Simulation summary

According to DFT-r2SCAN, CaIn2Sn2 in Cmcm, orthorhombic has a density of 6.35 g/cc.